Formula  Symmetry  Case  Theory  Remark  DOS within ~0.4 eV of EF [states/eV per atom]
TaSi6CGe6  R3m  -  DFT-r2SCAN  -  0.214
orthorhombic Zn2NiO4  No. 74  -2.25% biaxial strain parallel to (010), zero out-of-plane strain  DFT-r2SCAN  doubtful: the average over energy may be far from the value at the Fermi level itself, and can even change the other way  0.341